Simulation summary

MgCuP (P63mc) by MS1 -> atomic volume 14.8 Å^3/atom
WTaN$_2$ (Pmc2$_1$, no. 26), cell parameters taken from TaNbN$_2$ by DFT-PBEsol -> calculated E$_g$ 0.00 eV
PdHfSi (P$\bar{6}$2m, no. 189) by DFT-PBEsol (remark: without LO-TO splitting) -> highest optical phonon frequency at Γ 357 cm^-1
ZnHgMg$_2$Te$_4$ (I$\bar{4}$2m, no. 121) by MACE-MPA-0 (machine-learned potential) -> atomic volume 34.0 Å^3/atom
PdCoFe$_2$ (C2/m, no. 12) by EAM (force field) -> ω$_{max}$(Γ) of the simulation cell 270.1 cm^-1
AlCuNiZr (F$\bar{4}$3m, no. 216), biaxially strained by -0.75% in the (001) plane by rev-vdW-DF2 -> atomic volume 14.5 Å^3/atom
Cs2CoCl5F (I4mm) by LDA+U (remark: doubtful: so small a gap may close between the k-points) -> calculated E$_g$ 0.02 eV
InMoTiC (P$\bar{6}$m2, no. 187) by DFT-PBEsol -> bulk modulus K 167 GPa
AlGaP$_2$ (P$\bar{4}$m2, no. 115), biaxially strained by -1.6% in the (110) plane by DFT-PBEsol -> strain-induced change in total energy 4.600 meV per atom, average in-plane stress (σ$_{xx}$ + σ$_{yy}$)/2 (tensile > 0) -2.245 GPa
ZnNiTe (F$\bar{4}$3m, no. 216) by DFT-PBEsol -> C$_{44}$ 37.79 GPa, orientationally averaged unscreened plasma frequency 3.695 eV, directionally averaged resistivity–mean free path product 20.37 10⁻¹⁶ Ω m², Poisson's ratio (Hill) 0.352, longitudinal acoustic velocity (polycrystalline average) 4.317 km s⁻¹, isotropic aggregate V$_S$ 2.062 km s⁻¹
AlB$_2$N$_3$ (Cmc2$_1$, no. 36) by MN12-SX -> calculated min. direct gap 6.294 eV
Ni$_2$LaMgP$_2$ (P$\bar{3}$m1, no. 164) by vdW-DF-C09 -> atomic volume 15.6 Å^3/atom
HfSr$_2$O$_4$ (Pbam, no. 55) by r2SCAN+rVV10 -> atomic volume 14.7 Å^3/atom
HfInS (P4/nmm) by DFT-r2SCAN -> atomic volume 19.9 Å^3/atom
K3VSe4 (I-43m) by PET-OMat-S (machine-learned potential) -> lowest zone-centre optic mode frequency (negative when imaginary) 51.87 cm^-1
Be$_2$C$_3$ (Pnnm, no. 58) by GLLB-SC -> directional harmonic mean hole mass ⟨1/m$_h$*⟩⁻¹ 0.924 m_0
Cd$_4$ZnS$_2$Se$_3$ (R3m, no. 160) by DFT (LDA) -> calculated E$_g$ 0.45 eV
KLaO2 (P63/mmc) by DFT (LDA) -> bulk modulus K 78 GPa
Au$_4$Sc (I4/m, no. 87) by LAK -> near-Fermi-level density of states (DOS, window half-width ≈ 0.4 eV) 0.302 states/eV per atom
GaAlNSb (Pmc21) by TASK -> calculated E$_g$ 0.00 eV
SnGe$_2$O$_6$ (Ima2, no. 46) by HISS -> CBM effective mass 0.38 m_0
Sn$_2$GeSi (P$\bar{4}$m2, no. 115) by DFT-r2SCAN (remark: doubtful: the gap is so narrow that the bands may be inverted) -> directional harmonic mean hole mass ⟨1/m$_h$*⟩⁻¹ 0.043 m_0
InCr$_2$ (I4/mmm, no. 139) by DFT-HSE06 -> bulk modulus K 178 GPa
GaAgCs$_2$Cl$_6$ (Fm$\bar{3}$m, no. 225) by rVV10 -> formation energy -1.56 eV/atom
AlTiC$_2$ (P$\bar{6}$m2, no. 187) by DFT-r2SCAN -> near-Fermi-level density of states (DOS, window half-width ≈ 0.2 eV) 0.567 states/eV per atom, avg. Fermi velocity v$_F$ 3.639 10⁵ m/s, orientationally averaged unscreened plasma frequency 4.669 eV, ω$_p$ (basal plane) 3.490 eV, Drude plasma energy ħω_p along the c axis 6.407 eV, directionally averaged resistivity–mean free path product 9.373 10⁻¹⁶ Ω m²
Bi$_2$SrS$_4$ (R$\bar{3}$m, no. 166) by r2SCAN+rVV10 -> atomic volume 26.5 Å^3/atom
PtTiS$_3$Te (P3m1, no. 156) by rVV10 -> C$_{33}$ 42.69 GPa, C$_{44}$ 13.78 GPa, Poisson's ratio (Hill) 0.283
SnSi5 (I-4m2), at 1.5 GPa by BEEF-vdW -> atomic volume 22.3 Å^3/atom
RuTi$_2$Hf (P4/mmm, no. 123) by DFT-PBEsol -> bulk modulus K 151 GPa
SnIn$_2$Te (I$\bar{4}$2d, no. 122) by PET-OMAD-S (machine-learned potential) -> formation energy -0.10 eV/atom
Ga3NAs2 (P3m1), -1.2% biaxial strain in the (10-10) plane by MS-PBEl -> atomic volume 18.9 Å^3/atom
Zn$_2$SeTe (P$\bar{4}$m2, no. 115), uniaxially strained by +1.5% along [001] by DFT-PBEsol -> strain-induced change in total energy 0.622 meV per atom, uniaxial stress (tension positive) 0.695 GPa